With GW (G₀W₀@r²SCAN), we obtain for a Te dopant on a Si site in tetragonal Zn₂SiO₄ (I4̄2d) (1 in 4) a theoretical widest gap near the Fermi level of 3.968 eV and a theoretical gap between filled and empty levels of 3.968 eV. Experimentally, undoped Zn2SiO4 (willemite, R-3) has a band gap of 5.4 eV. With HSE03, we obtain for cubic Fe₂MnSi (Fm3̄m) (remark: doubtful: the result may owe much to the strain of another method's geometry) a density of states within about 0.4 eV of the Fermi level of 0.680 states/eV per atom, a spin polarisation near the Fermi level of -52.66 % and a largest spin moment on one atom of 2.929 μB. With r²SCAN, we obtain for Mg5Zr4 (I4/mmm) a volume of 22.8 Å³/atom. With GGA-PBEsol, we obtain for the (010) surface plane of monoclinic Sn₃InIr₂Ca₂ (Cm) (6.5 Å film) (remark: doubtful) a density of states within about 0.2 eV of the Fermi level of 0.722 states/eV per atom.